Computed values

PBEsol ΔSCF on r2SCAN+rVV10 geometries predicts that a surface Co atom (bonded to 9 Co, and to N of the adsorbate; 0.2 Å above the adsorbate-free surface's top heavy atom) beside reacted N2O (split into N2 (on Co) and O (on Co)) on bare Co(0001) (coverage 1.19 per nm²) (remark: other products may be lower; about the mean of a spin-split line) has a ΔBE(Co 2p3/2) vs. the substrate peak of -0.05 eV.